Computed values

compound; space group; functional; result
Ga2AlP2Sb; #156; PET-MAD-S 1.6 (machine-learned potential); "minimum optical phonon frequency ω_min at the Γ point (imaginary modes negative) 56.35 cm⁻¹; mean phonon thermal conductivity κph at a temperature of 300 K 21.74 W/(m K); phonon thermal conductivity κph in the plane normal to c at 300 K 25.55 W/(m K); lattice thermal conductivity κL along c at 300 K 14.12 W/(m K); average κL at 300 K (isotopically pure) 22.18 W/(m K)"
AuGeAs; #160; PET-MAD-S 1.6+D3(BJ) (machine-learned potential); minimum optical phonon frequency ω_min at the Γ point (imaginary modes negative) 75.41 cm⁻¹
Mg4InNbO8; #216; PBEsol; "minimum optical phonon frequency ω_min at the Γ point (imaginary modes negative) 129.5 cm⁻¹; direction-averaged optical dielectric constant 3.722; mean phonon thermal conductivity κph at a temperature of 300 K 9.852 W/(m K); average κL at 300 K (isotopically pure) 9.879 W/(m K); directionally averaged long-wavelength refractive index 1.929; refractive index difference ne − no 0.000"
BeCu2SiS4; I-42m; r2SCAN; "minimum optical phonon frequency ω_min at the Γ point (imaginary modes negative) 109.5 cm⁻¹; direction-averaged optical dielectric constant 6.590; directionally averaged long-wavelength refractive index 2.567"